DFT results

NbS2, freestanding sheet, two layers, turned 180°, S over Nb
functional: PBE+D2
E_vac − EF: 5.33 eV

TiHfN (Pmn2_1, #31)
functional: revPBE
average DOS within approximately ±0.4 eV of the Fermi level: 0.498 states/eV per atom

ordered Zr0.5Ti0.5N (P4/mmm, #123), 1 + 1 superlattice
functional: PBEsol
V/N: 10.7 A^3/atom

MoSe2, freestanding sheet, two layers, turned 180°, Se over Se
functional: LDA
interlayer binding energy Eb of the two sheets: 0.091 J m⁻²

SnTiSrBaO6 (P4/mmm, #123), 2 + 2 superlattice
functional: SevenNet-l3i5 (machine-learned potential)
formation energy: -2.64 eV/atom

AlPS2Se2 (P-4, #81)
functional: HSE06
calculated energy band gap: 2.64 eV

Sn2AgAu (Pmma, #51)
functional: PBEsol
formation energy: -0.11 eV/atom

GeSb2S4, sheet
functional: MACE-MPA-0 (machine-learned potential)
remark: doubtful: it includes the strain energy of another functional's geometry
formation energy: -0.19 eV/atom

ordered LiTa0.5Nb0.5O3 (R3, #146)
functional: MACE-MPA-0 (machine-learned potential)
V/N: 11.0 A^3/atom

Cu3TeSe (Pm), 2 + 2 superlattice
functional: r2SCAN
average DOS within approximately ±0.4 eV of the Fermi level: 0.405 states/eV per atom

In2Al2P2BiSb (Pm, #6), 3 + 3 superlattice
functional: r2SCAN
remark: doubtful: it includes the strain energy of another functional's geometry
formation energy: -0.18 eV/atom

GaTe, freestanding sheet, two layers, turned 180°, Te over Ga
functional: PBE0@PBE
electron affinity χ: 3.54 eV